DFT results

HSE06+D3(BJ) gives an O vacancy near the interface of amorphous Al2O3 on monolayer WSe2 (2.5 Å into the amorphous Al2O3 from interface 2, at a site bonded to 3 Al, Fermi level at the VBM of monolayer WSe2, against O2 molecules) (remark: one site in one model; not converged with the cell's size; a lower structure may be missing; not checked against measurements) an E_form(q = +2) of 5.28 eV.
r2SCAN gives silicon on the aluminum site near the interface of a-Al2O3 on a-InGaZnO4 (0.5 Å into the amorphous Al2O3 from interface 2, at a site bonded to 4 O, Fermi level at the VBM of amorphous InGaZnO4, against Si and fcc Al) (remark: one site in one model; not checked against measurements) an E_form(q = +1) of -1.22 eV.
r²SCAN+rVV10//rev-vdW-DF2 gives Al(CH3)2 adsorbed on Al-terminated γ-TiAl(110) precovered with 8.8 Cl per nm² (1.37 nm² cell) (remark: the same calculation in rev-vdW-DF2 missed its lab check on clean surfaces; the surface itself rearranges; the layer rearranges into a lower form than its reference; the search may have missed a lower arrangement of the layer; may include a further rebuilding of the surface; the layer is metastable; the slab's lower magnetic state isn't used) a formation energy w.r.t. Al(s) + CH4(g) + H2(g) of 0.75 eV.
RPBE//rev-vdW-DF2 gives NH2NH adsorbed on Mo(321) precovered with 6.3 I per nm² (1.11 nm² cell) (remark: the same calculation in rev-vdW-DF2 missed its lab check on clean surfaces) a formation energy relative to NH3(g) and H2(g) of 1.46 eV and a change in E_ads with respect to the pristine surface (positive = less strongly bound) of 0.92 eV.
r²SCAN+rVV10//rev-vdW-DF2 gives NH2NH adsorbed on the (211) face of iridium with an existing adlayer of 1.6 acac/nm² (1.82 nm² cell, acac: acetylacetonate) (remark: the same calculation in rev-vdW-DF2 missed its lab check on clean surfaces; the layer rearranges into a higher form than its reference, and a lower one may exist; the layer has a lower arrangement that the search missed; the search may have missed a lower arrangement of the layer) a formation energy relative to NH3(g) and H2(g) of 0.27 eV.
HISS predicts that interstitial O in amorphous In-Ga-Zn oxide (In:Ga:Zn = 2:1:1) (at a site where it rests at charge 0 as a peroxide ion, with O bonded to In at 2.25 Å, In at 2.34 Å, and O bonded to In at 2.23 Å, In at 2.29 Å, In at 2.30 Å, Fermi level at the conduction band minimum, against ½O2) (remark: a learned potential made the glass; not checked against measurements, and a related check on crystals missed; one site in one model; includes a lasting rearrangement of the glass) has an E_form, charge state -2 of -1.66 eV.
r2SCAN predicts that V_O near the Al2SiO5/GaN(0001) interface (4.8 Å into amorphous Al2SiO5 from interface 2 (N face, (000-1), of GaN), site bonded to 3 Al, EF at the GaN VBM, relative to O2 molecules) (remark: one site in one model; not checked against measurements) has an E_form(q = +1) of 3.95 eV.
r2SCAN gives interstitial H near the interface of amorphous Al2O3 on amorphous SiO2 (3.6 Å into the amorphous SiO2 from interface 1, bonded to 1 O at charge +1, bonded to 1 Si at charge -1, Fermi level at the VBM of amorphous Al2O3, against H2 molecules) (remark: one site in one model; its depth differs with its charge; not checked against measurements) an E_form(q = +1) of -2.20 eV and an E_form(q = -1) of 3.74 eV.
optB88-vdW//rev-vdW-DF2 predicts that CH2 adsorbed on Ru(0001) precovered with 11.8 O per nm² (1.02 nm² cell) (remark: the same calculation in rev-vdW-DF2 missed its lab check on clean surfaces) has a formation energy relative to CH4(g) and H2(g) of 1.37 eV and a change in E_ads with respect to the pristine surface (positive = less strongly bound) of 0.86 eV.
HSE06 (relaxed in HSE06) gives the N_O defect in a-Ga-Zn-O (Ga/Zn = 1/1) (averaged over sites, EF = CBM, ½N2 and ½O2 references) (remark: a learned potential made the glass; not checked against measurements, and a related check on crystals missed) an E_form, charge state +1 of 6.21 eV, an E_form, charge state 0 of 4.61 eV and an E_form, charge state -1 of 3.36 eV.
HISS gives interstitial H near the interfaces of the Hf0.5Zr0.5O2/SiO2 stack on Si(001) (1.3 Å into the amorphous SiO2 from interface 1, the upper (001) face of Si against SiO2, bonded to 1 Si at charge +1, bonded to 1 Si at charge -1, Fermi level at the VBM of Si, against H2 molecules) (remark: one site in one model; its rebonding leaves an atom further out short of a bond; not converged with the cell's size; not checked against measurements) an E_form(q = +1) of 0.80 eV.
r²SCAN+rVV10//rev-vdW-DF2 predicts that Mo(CH3C(CH2)(CH3)N)((CH3)3CN)(N(CH3)2)2 adsorbed on Si-terminated Mo5Si3(110) (remark: the same calculation in rev-vdW-DF2 missed its lab check) has a ΔE_form (ref. Mo(s), CH4(g), NH3(g), H2(g)) of 9.54 eV.
HISS gives the O-on-C substitutional center near the interface of SiO2 with the polar basal planes of 4H-SiC (3.6 Å into the 4H-SiC from interface 2, the C face, (000-1), of 4H-SiC against SiO2, at a site bonded to 4 Si, Fermi level at the VBM of 4H-SiC, against O2 molecules and graphite) (remark: one site in one model; not checked against measurements) an E_form(q = +2) of -4.72 eV, an E_form(q = +1) of -2.79 eV, an E_form(q = 0) of -1.17 eV and an E_form(q = -1) of 2.77 eV.
r²SCAN+rVV10//rev-vdW-DF2 predicts that Rh(100) with adsorbed CF (remark: the same calculation in rev-vdW-DF2 missed its lab check) has a reaction energy to form it from the gases CH4, HF and H2 of 0.92 eV.
optB88-vdW//rev-vdW-DF2 predicts that atomic H on the (110) facet of RuSi in the CsCl structure, Ru/Si-terminated, precovered with 7.2 Cl per square nanometre (cell cross-section 0.97 nm^2) (remark: the same calculation in rev-vdW-DF2 missed its lab check on clean surfaces) has a formation energy w.r.t. H2 gas of 0.01 eV and a change in E_ads with respect to the pristine surface (positive = less strongly bound) of 0.20 eV.
r2SCAN gives a Ga vacancy near the interface of Al2O3 on Ga-terminated GaAs(001) (6.1 Å into the GaAs from interface 1, the upper cation-terminated (001) face of GaAs against Al2O3, at a site bonded to 4 As, Fermi level at the VBM of GaAs, against α-Ga) (remark: one site in one model; the defect moves or rebonds away from this site; not converged with the cell's size; not checked against measurements) an E_form(q = +1) of 3.30 eV.
r2SCAN gives a-La2O3/a-HfO2 interface with a nearby oxygen vacancy (at a depth of 1.3 Å in amorphous HfO2 from interface 1, with 3 Hf and 1 La nearest neighbors, EF = E_VBM of a-La2O3, relative to molecular O2) (remark: one site in one model; a nearby site is lower; a lower state of another sort isn't counted; includes a wider rearrangement of the stack; not checked against measurements) an E_form(q = +1) of 3.98 eV.
HSE06 gives interstitial H near the interface of orthorhombic Hf0.5Zr0.5O2(100) on amorphous SiO2 (6.4 Å into the amorphous SiO2 from interface 1, bonded to 1 O at charge +1, bonded to 1 Si at charge -1, Fermi level at the VBM of orthorhombic Hf0.5Zr0.5O2, against H2 molecules) (remark: one site in one model; the H stays a proton, with its electrons on the stack's own atoms; not checked against measurements) an E_form(q = 0) of 2.29 eV.
optB88-vdW//rev-vdW-DF2 gives CCCC(C)O adsorbed on the Al/Cu-terminated (001) surface of η2-CuAl, indexed with b < c < a (remark: the same calculation in rev-vdW-DF2 missed its lab check; the surface itself rearranges) a reaction energy to form it from the gases CH4, H2O and H2 of 8.43 eV.
optB88-vdW//rev-vdW-DF2 predicts that a SiH2 adsorbate on Si-terminated Mo3Si(110) bearing 5.9 O atoms nm⁻² (cell cross-section 1.35 nm^2) (remark: the same calculation in rev-vdW-DF2 missed its lab check on clean surfaces; the layer rearranges into a higher form than its reference, and a lower one may exist) has a formation energy relative to SiH4(g) and H2(g) of -0.67 eV and a change in E_ads with respect to the pristine surface (positive = less strongly bound) of 0.19 eV.
HISS gives germanium on the hafnium site near the interface of a-HfO2 on a-SiO2 (0.1 Å into the amorphous HfO2 from interface 2, at a site bonded to 7 O, Fermi level at the VBM of amorphous HfO2, against Ge and hcp Hf) (remark: one site in one model; includes a wider rearrangement of the stack; not converged with the cell's size; a hybrid's energy for a metal is a doubtful reference; not checked against measurements) an E_form(q = -2) of 14.25 eV.
r2SCAN predicts that interstitial Zn near the interface of amorphous Al2O3 on amorphous InGa3Zn2O8 (1.6 Å into the amorphous Al2O3 from interface 2, bonded to 4 O at charge +2, Fermi level at the VBM of amorphous InGa3Zn2O8, against hcp Zn) (remark: one site in one model; not checked against measurements) has an E_form(q = +2) of -4.36 eV.
optB88-vdW//rev-vdW-DF2 predicts that SiHI2 adsorbed on Si-terminated PtSi(011) (axes b < a < c) precovered with 4.4 PF3 per nm² (1.58 nm² cell) (remark: the same calculation in rev-vdW-DF2 missed its lab check on clean surfaces; the layer rearranges into a lower form than its reference; an adsorbed state may be short-lived; the search may have missed a lower arrangement of the layer) has a reaction energy to form it from the gases HI, SiH4 and H2 of -2.11 eV and a change in E_ads with respect to the pristine surface (positive = less strongly bound) of 0.62 eV.
HISS predicts that an Al vacancy near the interface of Si3N4 on polar Al0.25Ga0.75N surfaces (1.4 Å into the Al0.25Ga0.75N from interface 2, the N face, (000-1), of Al0.25Ga0.75N against Si3N4, at a site bonded to 4 N, Fermi level at the VBM of Al0.25Ga0.75N, against fcc Al) (remark: one site in one model; includes a wider rearrangement of the stack; a hybrid's energy for a metal is a doubtful reference; not checked against measurements) has an E_form(q = +3) of 3.24 eV, an E_form(q = +2) of 4.88 eV, an E_form(q = +1) of 6.25 eV and an E_form(q = -1) of 11.02 eV.